harmonic transition-state theory on RPBE//rev-vdW-DF2 run on reaction IrO(chd)* → Ir(chd)* + O* on Ir(111), chd: 1,3-cyclohexadiene finished: log10 k_f(200 °C) in s⁻¹ = 13.0, log10 k_f(300 °C) in s⁻¹ = 13.1, log10 k_f(400 °C) in s⁻¹ = 13.1, 300 °C reverse rate constant per site at unit coverages, log10(k/s⁻¹) = 5.8
harmonic transition-state theory on r2SCAN+rVV10//rev-vdW-DF2 run on reaction Ti(CH3NCH2)* → Ti* + CH3NCH2* on Si-terminated C49-TiSi2(021) (axes a < c < b) (remark: the same calculation in rev-vdW-DF2 missed its lab check on barriers; the surface itself rearranges) finished: log10 k_f(200 °C) in s⁻¹ = -1.2, log10 k_f(300 °C) in s⁻¹ = 1.1, log10 k_f(400 °C) in s⁻¹ = 2.7, 300 °C reverse rate constant per site at unit coverages, log10(k/s⁻¹) = 5.4
harmonic transition-state theory on RPBE//rev-vdW-DF2 run on elementary step cyclo[CH2CH2CHCHCH]* → CpH* + H* over Cu(111) finished: log10 k_f(200 °C) in s⁻¹ = 7.4, log10 k_f(300 °C) in s⁻¹ = 8.4, log10 k_f(400 °C) in s⁻¹ = 9.2, 300 °C reverse rate constant per site at unit coverages, log10(k/s⁻¹) = 9.3
harmonic transition-state theory on optB88-vdW//rev-vdW-DF2 run on reaction Mo(PhEt)2* + O* → Mo(PhEt)* + cyclo[C(CH2CH3)(O)CHCHCHCHCH]* on Mo(110) precovered with 4.6 O per nm², 1.75 nm² cell, PhEt: ethylbenzene (remark: the same calculation in rev-vdW-DF2 missed its lab check on clean surfaces' barriers; only an estimate, as no saddle converged; may be too fast, as any rise to the separated fragments isn't counted) finished: log10 of the forward rate coefficient in s⁻¹ per surface site at 200 °C, for unit coverages of the reactants = -0.6, log10 of the forward rate coefficient in s⁻¹ per surface site at 300 °C, for unit coverages of the reactants = 1.7, log10 of the forward rate coefficient in s⁻¹ per surface site at 400 °C, for unit coverages of the reactants = 3.3
harmonic transition-state theory on optB88-vdW//rev-vdW-DF2 run on the reaction Co(iPr-dad)* → Co* + iPr-dad* on Si-terminated CoSi2(111), iPr-dad: 1,4-diisopropyl-1,4-diazabutadiene (remark: the same calculation in rev-vdW-DF2 missed its lab check on barriers; the saddle has no imaginary mode on a rigid slab; the surface itself rearranges; a much lower path may exist; DFT didn't follow the whole path) finished: log10 k_f(200 °C) in s⁻¹ = -0.9, log10 k_f(300 °C) in s⁻¹ = 1.5, log10 k_f(400 °C) in s⁻¹ = 3.2, 300 °C reverse rate constant per site at unit coverages, log10(k/s⁻¹) = 3.2
harmonic transition-state theory on optB88-vdW//rev-vdW-DF2 run on the reaction Ni(NO)* → Ni* + NO* on Si-terminated NiSi2(111) (remark: the same calculation in rev-vdW-DF2 missed its lab check on barriers) finished: log10 k_f(200 °C) in s⁻¹ = 7.6, log10 k_f(300 °C) in s⁻¹ = 8.2, log10 k_f(400 °C) in s⁻¹ = 8.7
harmonic transition-state theory on optB88-vdW//rev-vdW-DF2 run on cyclo[CH(O)CH2CH2CHCHCH](ads) + O(ads) → cyclo[CCH(O)CH2CH2CHCH](ads) + OH(ads) on Ru(10-11) (remark: the same calculation in rev-vdW-DF2 missed its lab check on barriers) finished: log10 of the forward rate coefficient in s⁻¹ per surface site at 200 °C, for unit coverages of the reactants = 0.7, log10 of the forward rate coefficient in s⁻¹ per surface site at 300 °C, for unit coverages of the reactants = 2.9, log10 of the forward rate coefficient in s⁻¹ per surface site at 400 °C, for unit coverages of the reactants = 4.5, 300 °C reverse rate constant per site at unit coverages, log10(k/s⁻¹) = 5.3
harmonic transition-state theory on RPBE//rev-vdW-DF2 run on SiClN(CH3)2(ads) → N(CH3)2(ads) + SiCl(ads) on RhSi(011) with Si termination, MnP structure type, axes b < a < c finished: log10 k_f(200 °C) in s⁻¹ = 9.6, log10 k_f(300 °C) in s⁻¹ = 10.3, log10 k_f(400 °C) in s⁻¹ = 10.8
harmonic transition-state theory on r2SCAN+rVV10//rev-vdW-DF2 run on reaction Me-amd* → CH3CNCH3* + CH3N* on Al/Sc-terminated Al3Sc(111), Me-amd: N,N'-dimethylacetamidinate (remark: the same calculation in rev-vdW-DF2 missed its lab check on barriers) finished: log10 k_f(200 °C) in s⁻¹ = 9.8, log10 k_f(300 °C) in s⁻¹ = 10.3, log10 k_f(400 °C) in s⁻¹ = 10.7, 300 °C reverse rate constant per site at unit coverages, log10(k/s⁻¹) = 0.8
harmonic transition-state theory on optB88-vdW//rev-vdW-DF2 run on dissociation of adsorbed RhCl(PF3)2 to adsorbed RhCl(PF3) and PF3 on the Rh(111) surface with NH preadsorbed at a coverage of 3.8 nm⁻², 1.57 nm² surface supercell (remark: the same calculation in rev-vdW-DF2 missed its lab check on clean surfaces' barriers; it may split as it lands; may be too fast, as any rise to the separated fragments isn't counted) finished: log10 k_f(200 °C) in s⁻¹ = 9.9, log10 k_f(300 °C) in s⁻¹ = 10.4, log10 k_f(400 °C) in s⁻¹ = 10.7
harmonic transition-state theory on rev-vdW-DF2 run on surface step MoF6* + Si* ⟶ MoF5* + SiF* on Mo5Si3(110) terminated by Si (remark: this method missed its lab check on barriers; the saddle is only one stage's, and another may be higher; DFT didn't follow the whole path) finished: log10 of the forward rate coefficient in s⁻¹ per surface site at 200 °C, for unit coverages of the reactants = 7.8, log10 of the forward rate coefficient in s⁻¹ per surface site at 300 °C, for unit coverages of the reactants = 8.8, log10 of the forward rate coefficient in s⁻¹ per surface site at 400 °C, for unit coverages of the reactants = 9.5, 300 °C reverse rate constant per site at unit coverages, log10(k/s⁻¹) = -6.5
harmonic transition-state theory on r2SCAN+rVV10//rev-vdW-DF2 run on the reaction AlH(acac)* → Al(acac)* + H* on Al/Ni-terminated NiAl(110), acac: acetylacetonate (remark: the same calculation in rev-vdW-DF2 missed its lab check on barriers) finished: log10 k_f(200 °C) in s⁻¹ = 12.2, log10 k_f(300 °C) in s⁻¹ = 12.4, log10 k_f(400 °C) in s⁻¹ = 12.5, 300 °C reverse rate constant per site at unit coverages, log10(k/s⁻¹) = 11.1
harmonic transition-state theory on r2SCAN+rVV10//rev-vdW-DF2 run on CH3CH2OH* dissociation to CH3CH2O* + H* at the (110) surface of tungsten (remark: the same calculation in rev-vdW-DF2 missed its lab check on barriers) finished: log10 k_f(200 °C) in s⁻¹ = 11.0, log10 k_f(300 °C) in s⁻¹ = 11.3, log10 k_f(400 °C) in s⁻¹ = 11.5, 300 °C reverse rate constant per site at unit coverages, log10(k/s⁻¹) = -3.9, log10 of the reactive sticking coefficient at 300 °C = 0.0
harmonic transition-state theory on optB88-vdW//rev-vdW-DF2 run on Br atom transfer from adsorbed SiBrI3 to the Si-terminated (112) surface of tetragonal MoSi2, leaving SiI3* (remark: the same calculation in rev-vdW-DF2 missed its lab check on barriers) finished: log10 k_f(200 °C) in s⁻¹ = 10.7, log10 k_f(300 °C) in s⁻¹ = 11.1, log10 k_f(400 °C) in s⁻¹ = 11.4, 300 °C reverse rate constant per site at unit coverages, log10(k/s⁻¹) = -2.9, log10 of the reactive sticking coefficient at 300 °C = 0.0
harmonic transition-state theory on RPBE//rev-vdW-DF2 run on reaction Al(hfac)I2* → AlI2* + hfac* on Al-terminated θ-CuAl2(001), hfac: hexafluoroacetylacetonate (remark: an adsorbate has partly split) finished: log10 k_f(200 °C) in s⁻¹ = 6.9, log10 k_f(300 °C) in s⁻¹ = 8.0, log10 k_f(400 °C) in s⁻¹ = 8.7
harmonic transition-state theory on optB88-vdW//rev-vdW-DF2 run on the reaction SiH3F* → SiH3* + F* on Ni-terminated δ-Ni2Si(100) (axes b < a < c) (remark: the same calculation in rev-vdW-DF2 missed its lab check on barriers; it probably has a faster way to split; only an estimate, as no saddle converged) finished: log10 k_f(200 °C) in s⁻¹ = 3.0, log10 k_f(300 °C) in s⁻¹ = 4.6, log10 k_f(400 °C) in s⁻¹ = 5.8, 300 °C reverse rate constant per site at unit coverages, log10(k/s⁻¹) = 7.1, log10 of the reactive sticking coefficient at 300 °C = 0.0
harmonic transition-state theory on r2SCAN+rVV10//rev-vdW-DF2 run on splitting of Ta(CH3)Cl* into TaCl* and CH3* on the Al3Ta(110) surface with aluminum as the outermost layer (remark: the same calculation in rev-vdW-DF2 missed its lab check on barriers; the saddle has no imaginary mode on a rigid slab) finished: log10 k_f(200 °C) in s⁻¹ = 3.9, log10 k_f(300 °C) in s⁻¹ = 5.4, log10 k_f(400 °C) in s⁻¹ = 6.5, 300 °C reverse rate constant per site at unit coverages, log10(k/s⁻¹) = 8.3
harmonic transition-state theory on rev-vdW-DF2 run on CH3NH* dissociation into CH3* and NH* on Co(0001) (remark: this method missed its lab check on barriers) finished: log10 k_f(200 °C) in s⁻¹ = 1.6, log10 k_f(300 °C) in s⁻¹ = 3.6, log10 k_f(400 °C) in s⁻¹ = 5.1, 300 °C reverse rate constant per site at unit coverages, log10(k/s⁻¹) = -2.6
harmonic transition-state theory on optB88-vdW//rev-vdW-DF2 run on reaction Co(iPr-amd)2* + H* → Co(iPr-amd)* + HiPr-amd* on Co/Si-terminated CoSi(100), HiPr-amd: N,N'-diisopropylacetamidine, iPr-amd: N,N'-diisopropylacetamidinate (remark: the same calculation in rev-vdW-DF2 missed its lab check on barriers; close to its periodic image, so may depend on the cell's size; the barrier may be far too high, as the path may not begin at the reactant's lowest pose) finished: log10 of the forward rate coefficient in s⁻¹ per surface site at 200 °C, for unit coverages of the reactants = 1.0, log10 of the forward rate coefficient in s⁻¹ per surface site at 300 °C, for unit coverages of the reactants = 3.1, log10 of the forward rate coefficient in s⁻¹ per surface site at 400 °C, for unit coverages of the reactants = 4.6, 300 °C reverse rate constant per site at unit coverages, log10(k/s⁻¹) = 0.1
harmonic transition-state theory on optB88-vdW//rev-vdW-DF2 run on F atom transfer from adsorbed SiH2F to the Si-terminated (112) surface of tetragonal WSi2, leaving SiH2* (remark: the same calculation in rev-vdW-DF2 missed its lab check on barriers) finished: log10 k_f(200 °C) in s⁻¹ = 4.1, log10 k_f(300 °C) in s⁻¹ = 5.5, log10 k_f(400 °C) in s⁻¹ = 6.4, 300 °C reverse rate constant per site at unit coverages, log10(k/s⁻¹) = 2.1
harmonic transition-state theory on RPBE//rev-vdW-DF2 run on the reaction Ru(cyclo[CCHCHCHCH])* → Ru* + cyclo[CCHCHCHCH]* on Al-terminated RuAl(100) (remark: DFT didn't follow the whole path) finished: log10 k_f(200 °C) in s⁻¹ = 0.4, log10 k_f(300 °C) in s⁻¹ = 2.7, log10 k_f(400 °C) in s⁻¹ = 4.3, 300 °C reverse rate constant per site at unit coverages, log10(k/s⁻¹) = 8.3
harmonic transition-state theory on RPBE//rev-vdW-DF2 run on cleavage of a bond to I in SiIN(C(CH3)(NCH3))(CH3)* forming SiN(C(CH3)(NCH3))(CH3)* and I* on NiSi(111) terminated by a mixed Ni/Si layer (remark: the surface itself rearranges) finished: log10 k_f(200 °C) in s⁻¹ = 9.3, log10 k_f(300 °C) in s⁻¹ = 9.8, log10 k_f(400 °C) in s⁻¹ = 10.1, 300 °C reverse rate constant per site at unit coverages, log10(k/s⁻¹) = 1.1
harmonic transition-state theory on optB88-vdW//rev-vdW-DF2 run on reaction of adsorbed Ta(NH2)I2 with adsorbed H to form adsorbed Ta(NH2)I and HI on the N-terminated (10-11) surface of ε-TaN (remark: the same calculation in rev-vdW-DF2 missed its lab check on barriers; a much lower path may exist; no saddle, and the path may rise further) finished: log10 of the forward rate coefficient in s⁻¹ per surface site at 200 °C, for unit coverages of the reactants = -18.1, log10 of the forward rate coefficient in s⁻¹ per surface site at 300 °C, for unit coverages of the reactants = -12.6, log10 of the forward rate coefficient in s⁻¹ per surface site at 400 °C, for unit coverages of the reactants = -8.8, 300 °C reverse rate constant per site at unit coverages, log10(k/s⁻¹) = 4.8
harmonic transition-state theory on RPBE//rev-vdW-DF2 run on breakdown of adsorbed Al(N(CH3)2)2Cl into surface-bound Al(N(CH3)2)Cl and N(CH3)2 fragments on the aluminum-terminated (110) face of Al3Ti finished: log10 k_f(200 °C) in s⁻¹ = 4.5, log10 k_f(300 °C) in s⁻¹ = 6.1, log10 k_f(400 °C) in s⁻¹ = 7.2, 300 °C reverse rate constant per site at unit coverages, log10(k/s⁻¹) = 3.9, log10 of the reactive sticking coefficient at 300 °C = -2.9
harmonic transition-state theory on r2SCAN+rVV10//rev-vdW-DF2 run on bond-breaking step that turns adsorbed C2H6 into adsorbed C2H5 plus hydrogen adatom on N/Ti-terminated TiN(100) (remark: the same calculation in rev-vdW-DF2 missed its lab check on barriers) finished: log10 k_f(200 °C) in s⁻¹ = -2.5, log10 k_f(300 °C) in s⁻¹ = -0.1, log10 k_f(400 °C) in s⁻¹ = 1.6, 300 °C reverse rate constant per site at unit coverages, log10(k/s⁻¹) = 6.8, log10 of the reactive sticking coefficient at 300 °C = -11.8
harmonic transition-state theory on RPBE//rev-vdW-DF2 run on dissociation of adsorbed COH into adsorbed CO and an adsorbed H atom on Si-terminated IrSi(011) (axes b < a < c) finished: log10 k_f(200 °C) in s⁻¹ = 5.8, log10 k_f(300 °C) in s⁻¹ = 7.0, log10 k_f(400 °C) in s⁻¹ = 7.9, 300 °C reverse rate constant per site at unit coverages, log10(k/s⁻¹) = -3.0
harmonic transition-state theory on optB88-vdW//rev-vdW-DF2 run on the reaction SiI2OCH3* → SiIOCH3* + I* on Si-terminated TaSi2(10-12) (remark: the same calculation in rev-vdW-DF2 missed its lab check on barriers) finished: log10 k_f(200 °C) in s⁻¹ = 9.5, log10 k_f(300 °C) in s⁻¹ = 10.0, log10 k_f(400 °C) in s⁻¹ = 10.3